According to r²SCAN with HSE06's shift, glassy Ge0.21As0.46Se0.33 (remark: a learned potential made the glass; this method failed a lab check: Tauc gap, between like materials) has a theoretical Tauc gap of 1.14 eV. At the r²SCAN with HSE06's shift level, glassy In0.72Zn0.19W0.09O1.54 (remark: a learned potential made the glass) shows a theoretical Tauc gap of 2.64 eV and a refractive index at 633 nm of 2.112. At the r²SCAN with HSE06's shift level, glassy Ga0.1As0.16Te0.74 (remark: a learned potential made the glass; this method failed a lab check: Tauc gap, between like materials) shows a theoretical Tauc gap of 0.671 eV. At the r²SCAN with HSE06's shift level, glassy B0.7Li0.3O1.2 (remark: a learned potential made the glass) shows a theoretical Tauc gap of 7.28 eV and a refractive index at 633 nm of 1.534. At the r²SCAN with HSE06's shift level, glassy Si0.74Ba0.15B0.11O1.795 (remark: a learned potential made the glass) shows a theoretical Tauc gap of 6.65 eV and a refractive index at 633 nm of 1.518. According to r²SCAN with HSE06's shift, glassy As0.14Te0.13Se0.73 (remark: a learned potential made the glass; this method failed a lab check: Tauc gap, between like materials) has a theoretical Tauc gap of 1.19 eV. According to r²SCAN with HSE06's shift, glassy Si0.68Ca0.26P0.06O1.77 (remark: a learned potential made the glass) has a theoretical Tauc gap of 6.92 eV and a refractive index at 633 nm of 1.543. According to r²SCAN with HSE06's shift, glassy SiCaOxNy (Si:Ca = 68:32, O:N = 46:54) (remark: a learned potential made the glass) has a theoretical Tauc gap of 5.04 eV and a refractive index at 633 nm of 1.844. At the r²SCAN with HSE06's shift level, glassy Al0.84Hf0.11Ba0.05O1.53 (remark: a learned potential made the glass) shows a theoretical Tauc gap of 5.95 eV and a refractive index at 633 nm of 1.732. According to r²SCAN with HSE06's shift, glassy Hf0.59Nb0.2Si0.11Al0.1O2.05 (remark: a learned potential made the glass) has a theoretical Tauc gap of 4.33 eV and a refractive index at 633 nm of 2.025. According to r²SCAN with HSE06's shift, glassy La0.53Te0.47O1.735 (remark: a learned potential made the glass) has a theoretical Tauc gap of 3.82 eV and a refractive index at 633 nm of 2.046. According to r²SCAN with HSE06's shift, glassy Ge0.5Sb0.14S0.36 (remark: a learned potential made the glass; this method failed a lab check: Tauc gap, between like materials) has a theoretical Tauc gap of 0.429 eV. According to r²SCAN with HSE06's shift, glassy Hf0.37Zr0.36Al0.27O1.865 (remark: a learned potential made the glass) has a theoretical Tauc gap of 5.40 eV and a refractive index at 633 nm of 2.031. At the r²SCAN with HSE06's shift level, amorphous Ge5Se89S6 (remark: a learned potential made the glass; this method failed a lab check: Tauc gap, between like materials) shows a theoretical Tauc gap of 1.54 eV. At the r²SCAN with HSE06's shift level, glassy Nb0.58La0.18Ge0.13Ga0.11O2.145 (remark: a learned potential made the glass) shows a theoretical Tauc gap of 4.43 eV and a refractive index at 633 nm of 2.041. At the r²SCAN with HSE06's shift level, glassy La0.68Al0.13Si0.13Ti0.06O1.595 (remark: a learned potential made the glass) shows a theoretical Tauc gap of 4.89 eV and a refractive index at 633 nm of 1.975. At the r²SCAN with HSE06's shift level, glassy Ge0.09As0.35Se0.56 (remark: a learned potential made the glass; this method failed a lab check: Tauc gap, between like materials) shows a theoretical Tauc gap of 1.57 eV. According to r²SCAN with HSE06's shift, glassy Sn0.77Al0.23O1.885 (remark: a learned potential made the glass) has a theoretical Tauc gap of 2.46 eV and a refractive index at 633 nm of 2.007. At the r²SCAN with HSE06's shift level, glassy Sb0.4Se0.32S0.28 (remark: a learned potential made the glass; this method failed a lab check: Tauc gap, between like materials) shows a theoretical Tauc gap of 1.61 eV. At the r²SCAN with HSE06's shift level, amorphous Hf56Ta30Si14 oxide (remark: a learned potential made the glass) shows a theoretical Tauc gap of 5.09 eV and a refractive index at 633 nm of 2.025. According to r²SCAN with HSE06's shift, glassy In0.62Al0.25Ga0.08Zn0.05O1.475 (remark: a learned potential made the glass) has a theoretical Tauc gap of 2.64 eV and a refractive index at 633 nm of 1.976. At the r²SCAN with HSE06's shift level, glassy Ge0.31Te0.28Se0.22S0.19 (remark: a learned potential made the glass; this method failed a lab check: Tauc gap, between like materials) shows a theoretical Tauc gap of 0.937 eV. According to r²SCAN with HSE06's shift, glassy Sb0.45Te0.55 (remark: a learned potential made the glass; this method failed a lab check: Tauc gap, between like materials) has a theoretical Tauc gap of 0.697 eV. According to r²SCAN with HSE06's shift, amorphous Si66Al34 oxynitride with 60% N (remark: a learned potential made the glass) has a theoretical Tauc gap of 4.93 eV and a refractive index at 633 nm of 1.863. According to r²SCAN with HSE06's shift, amorphous Hf73Y20Al7 oxide (remark: a learned potential made the glass) has a theoretical Tauc gap of 5.63 eV and a refractive index at 633 nm of 2.046. At the r²SCAN with HSE06's shift level, glassy Na0.34Si0.34Al0.32O1.33 (remark: a learned potential made the glass) shows a theoretical Tauc gap of 5.67 eV and a refractive index at 633 nm of 1.513. According to r²SCAN with HSE06's shift, amorphous Ge51Ti49 oxide (remark: a learned potential made the glass) has a theoretical Tauc gap of 4.51 eV and a refractive index at 633 nm of 1.944. According to r²SCAN with HSE06's shift, glassy Al0.57Ti0.29Hf0.14O1.715 (remark: a learned potential made the glass) has a theoretical Tauc gap of 4.28 eV and a refractive index at 633 nm of 1.998. At the r²SCAN with HSE06's shift level, glassy Si0.54B0.38Zr0.08O1.81 (remark: a learned potential made the glass) shows a theoretical Tauc gap of 6.14 eV and a refractive index at 633 nm of 1.525. At the r²SCAN with HSE06's shift level, glassy Sn0.11Ge0.06Sb0.06Te0.77 (remark: a learned potential made the glass; this method failed a lab check: Tauc gap, between like materials) shows a theoretical Tauc gap of 0.238 eV. At the r²SCAN with HSE06's shift level, amorphous In60W20Ga11Al9 oxide (remark: a learned potential made the glass) shows a theoretical Tauc gap of 3.60 eV and a refractive index at 633 nm of 2.028. At the r²SCAN with HSE06's shift level, glassy Ag0.2Si0.22Te0.58 (remark: a learned potential made the glass; this method failed a lab check: Tauc gap, between like materials) shows a theoretical Tauc gap of 0.644 eV.